Experiment gives Al (Fm-3m) a work function of 4.41 eV. The (0001) surface of dhcp Al [P6₃/mmc, No. 194] (slab thickness = 16.6 Å) was studied in GGA-PBEsol, where its work function equals 4.18 eV. Within GGA-PBEsol, a (110)-oriented film of AgCuAl₂ (ca. 8 Å thick) is found to have a work function of 4.41 eV. Within DFT-LDA, a 2D sheet of WPI [P6₃mc, No. 186] (3 layers thick) (remark: doubtful) is found to have a work function of 3.41 eV. Within MS2, a 2D sheet of TaMoSe₄ [Cm, No. 8] (2 layers thick) is found to have a work function of 5.60 eV. The (001) surface of Nb₃CN₂ [Immm, No. 71] (slab thickness = 18.8 Å) was studied in GGA-PBE, where its work function equals 3.35 eV. Within GGA-PBEsol, the (001) surface of MnNbSi₂ [P2₁, No. 4] (slab thickness = 14.3 Å) is found to have a work function of 3.60 eV. Within GGA-PBEsol, the (100) surface of CaFe₂P₂ [I4/mmm, No. 139] (slab thickness = 3.8 Å) is found to have a work function of 3.82 eV. The (101) surface of C16 Zr₂Ni [I4/mcm, No. 140] (slab thickness = 6.0 Å) was studied in DFT-LDA, where its work function equals 3.83 eV. Within GGA-PBEsol, the (10-10) surface of delta-AuSn [P63/mmc] (11.3 Å film) is found to have a work function of 4.34 eV. The (110) surface of MgLuLi₂ [Fm-3m, No. 225] (slab thickness = 12.5 Å) was studied in WC, where its work function equals 2.84 eV. A (010)-oriented film of NiSi₂P₃ (about 11 Å thick, orientation given in the ordered crystal's axes, with antimony in place of the outermost phosphorus) was studied in rev-vdW-DF2, where its work function equals 4.45 eV. Within GGA-PBEsol, the (110) surface of Th₃B₂C₃ [P2/m, No. 10] (slab thickness = 7.8 Å) is found to have a work function of 2.81 eV. The (010) surface of SiSn [Amm2, No. 38] (H-capped slab of thickness 15.0 Å) was studied in GGA-PBE, where its work function equals 4.13 eV. Within r²SCAN, a (100)-oriented film of KMgBi (about 7 Å thick, orientation given in the ordered crystal's axes, with mercury in place of the outermost potassium) is found to have a work function of 4.42 eV. Within GGA-PBE, a (111) film of LuH2 (about 14 Å thick, with N for the outermost H) is found to have a work function of 6.19 eV. Within r²SCAN, the (001) surface of MoSi2-type Au₂Al (slab thickness = 4.4 Å) is found to have a work function of 4.68 eV.